Calculated properties

| formula | space group | case | functional | remark | mean electron effective mass [m_e] | observed |
|---|---|---|---|---|---|---|
| KLaHf$_{2}$O$_{6}$ | Amm2, #38 | - | SCAN | - | 0.62 | - |
| ZnTe | F-43m | - | PBEsol+D3 | - | 0.07 | electron mass 0.122 m_e (cubic) |
| W$_{4}$Se$_{7}$Te | Cm, #8 | -1.2% biaxial strain in the (100) plane | PBE+D3(BJ) | doubtful | 0.43 | - |
| SrPbZr$_{2}$O$_{6}$ | Pmm2, #25 | +0.8% biaxial strain in the (010) plane | PBE | doubtful | 1.28 | - |
| Li$_{2}$TaNbO$_{6}$ | C2, #5 | +1.5% uniaxial strain along [010] | WC | - | 1.88 | - |
| GeSi$_{5}$N$_{8}$ | Pm, #6 | - | LDA | - | 0.50 | - |
| ScInYGaN4 | P2/m | +1.6% uniaxial strain along [100] | GLLB-SC | - | 0.12 | - |
| PbGe3Si2N8 | Pm | -3.6% uniaxial strain along [010] | PBE | - | 0.34 | - |
| Al$_{8}$Te$_{3}$Se$_{3}$S$_{2}$ | Pm, #6 | - | LDA | - | 0.56 | - |
| W$_{4}$SeS$_{7}$ | Cm, #8 | - | r2SCAN+D3(BJ) | doubtful | 0.54 | - |
| LiNbS$_{3}$ | R3c, #161 | +0.5% biaxial strain in the (0001) plane | PBE | doubtful: the result may have an error that comes from the set-up or the analysis | 0.62 | - |
| Ruddlesden-Popper Sr$_{2}$ZrO$_{4}$ | - | - | RPBE | doubtful | 0.56 | - |
| Hf$_{2}$ZrSiO$_{8}$ | I-4m2, #119 | - | RPBE | - | 0.64 | - |
| AlIn$_{3}$O$_{6}$ | R32, #155 | R3 order with 38% unlike pairs | PBE | - | 0.20 | - |
| Cd$_{4}$Se$_{2}$STe | Pmm2, #25 | - | r²SCAN | - | 0.10 | - |
| Tl$_{3}$BiCl$_{6}$ | Fm-3m, #225 | - | LDA | - | 0.58 | - |